{"formula": "an extra Ru atom in amorphous GeSe2", "case": "charge -1, mean over cells' lowest sites", "xc": "r2SCAN", "remark": "this method missed its lab check; a learned potential made the glass; the guest binds to a flaw of the glass in some cells; an electronic state is unsure", "distance from Ru to its nearest atom [Å]": 2.36}
{"formula": "gas-phase reaction Ca(OMe)2 → Ca(OMe) + OMe", "xc": "a collision-limit estimate on CCSD(T)//PBE0-D3(BJ)", "remark": "not checked against measurements", "log10 of an upper bound on the high-pressure rate constant in s⁻¹ (200 °C)": -27.0, "log10 of an upper bound on the high-pressure rate constant in s⁻¹ (300 °C)": -19.2, "log10 of an upper bound on the high-pressure rate constant in s⁻¹ (400 °C)": -13.7}
{"formula": "dried amorphous SiO2, with strained, exposed Si and 1.4 free OH per nm²", "case": "surface O atom (bonded to Si, and to B of the adsorbate; 0.9 Å below the adsorbate-free surface's top heavy atom) beside reacted BF3 (split into BF2 (on O) and F (on Si)), coverage 0.69 per nm²", "xc": "PBEsol ΔSCF on r2SCAN+rVV10 geometries", "remark": "its lab check passed, but had no case like this; one small patch, and a learned potential made the glass; the surface is metastable, as it has a lower form; other products may be lower", "core-level O 1s binding energy (from the vacuum level of the adsorbate-free surface, calibrated to one measured line) [eV]": 538.97, "core-level O 1s binding-energy shift (relative to the substrate's own line) [eV]": 0.80}
{"formula": "gaseous OsC8F6HN2O3 in the saturated vapor over solid Os2(C5HF6N2)2(CO)6 (C5HF6N2 has SMILES FC(F)(F)c1cc(C(F)(F)F)[n-]n1)", "case": "molecular crystal, space group P-421m, Z = 2 in the primitive cell", "xc": "rev-vdW-DF2", "remark": "this method missed its lab check on differences between like compounds; melting and decomposition are ignored; this method overstates metal-organics' vapor pressures, on average over tenfold; this functional's sublimation energies depend on the pseudopotentials", "mole fraction (at the temperature where the vapor pressure is 1 Torr)": 5.7e-24}
{"formula": "single Rh adatom at an A-type step on Rh(111) with Cu in every other edge site", "xc": "transition-state theory on RPBE with PBEsol's prefactor", "remark": "the same calculation in r2SCAN+rVV10 missed its lab check on barriers; the added element's arrangement is assumed; only a scale, as the barrier is under 3 kT", "rate per path of hopping on the terrace (400 °C) [s⁻¹]": 1.4e+11}
{"formula": "O-deficient, B-doped monoclinic HfO2 (P21/c), 12.5% of cation sites holding B and 3.12% of O sites empty for charge neutrality", "case": "relaxed lattice parameters and positions (zero stress), one Hf28B4O62 SQS, no configurational averaging", "xc": "HSE06", "remark": "not checked against measurements", "mean optical permittivity": 4.00}
{"formula": "gas-phase reaction Bi(OSiMe3)3 → Bi(OSiMe3)2 + OSiMe3", "xc": "a collision-limit estimate on ωB97M(2)//PBE0-D3(BJ)", "remark": "not checked against measurements", "log10 of an upper bound on the high-pressure rate constant in s⁻¹ (200 °C)": -19.2, "log10 of an upper bound on the high-pressure rate constant in s⁻¹ (300 °C)": -12.2, "log10 of an upper bound on the high-pressure rate constant in s⁻¹ (400 °C)": -7.3}
{"formula": "polar orthorhombic (Pca21) Hf0.5Zr0.5O2 with La on 6.25% of the cation sites and P on 6.25% of the cation sites", "case": "fully relaxed (zero stress), one Hf14Zr14La2P2O64 SQS realization, single ferroelectric domain, Voigt axes 1 ∥ long lattice vector and 3 ∥ P counted from fluorite", "xc": "r2SCAN", "remark": "not checked against measurements; the polar phase is strongly distorted; a more distorted form of the stress-free polar phase is lower", "elastic constant C11 [GPa]": 225, "elastic constant C22 [GPa]": 295, "elastic constant C33 [GPa]": 339, "elastic constant C23 [GPa]": 118, "elastic constant C13 [GPa]": 76, "elastic constant C12 [GPa]": 116}
{"formula": "Ru(0001)-(2×2) with 0.25 ML of O in hcp sites", "case": "C atom (in C6H5S; bonded to H and 2 C, and to O of the surface) of reacted PhSH (split into C6H5S (on O and Ru) and H (on Ru)), adsorbate coverage of 0.99 per nm²", "xc": "r2SCAN ΔSCF on r2SCAN+rVV10 geometries", "remark": "its lab check passed, but had no case like this; other products may be lower", "core-level C 1s binding energy (from the Fermi level, calibrated to one measured line) [eV]": 285.62}
{"formula": "ZnO", "sg": "P63mc, hexagonal", "case": "partial dislocation with Burgers vector a/3⟨1-100⟩ + c/2⟨0001⟩, (0001) stacking fault bounded by 1/6⟨2-203⟩ partials running along ⟨11-20⟩, minimum-energy core found, arrayed dipoles with a core-to-core spacing of 13 Å", "xc": "r2SCAN", "remark": "not checked against measurements", "shortest Zn-O bond (at the Zn core) [Å]": 1.87, "longest Zn-O bond (at the Zn core) [Å]": 2.17, "Zn-Zn bond length (at the Zn core) [Å]": 2.85}
{"formula": "monoclinic (P21/c) HfO2 with Mg on 6.25% of the cation sites and compensating vacancies on 3.12% of the O sites", "case": "clamped to the polar phase's (001) plane at +2% biaxial strain, in its own lowest orientation, one quasi-random Hf30Mg2O62 cell", "xc": "LDA", "remark": "not checked against measurements", "mean static permittivity (at fixed strain)": 16.6, "static permittivity normal to the film (at fixed strain, with its long axis in the film's plane and its twofold axis in the film's plane)": 18.3, "mean optical permittivity": 4.82, "lowest principal static permittivity (at fixed strain)": 14.5, "middle principal static permittivity (at fixed strain)": 17.1, "highest principal static permittivity (at fixed strain)": 18.3}
{"formula": "diamond (C)", "case": "F interstitial defect, N_defect = 1e20 cm^-3, charge state +1, free-carrier scattering omitted", "xc": "r2SCAN + T-matrix and Boltzmann transport", "remark": "this method missed its lab check on dopants that give free carriers; rough, as an atom is too loosely held to be harmonic", "lattice thermal conductivity at 300 K (with only the defect's force-constant change, as if it had no mass) [W/(m K)]": 850}